Calculations on BiSb3SeTe5 in Pm with rev-vdW-DF2 yield a computed electronic band gap of 0.0 eV.

Calculations on the point defect Mg_Ag in La5Ag2Sb in I4/mcm (1 out of 8) with r²SCAN yield a length of lattice vector a of 8.643 Å, a unit-cell parameter c of 13.41 Å, an average distance from the impurity site to the 9 nearest atoms of 3.328 Å and a ΔV/V (per-atom volumes) of 0.457 %.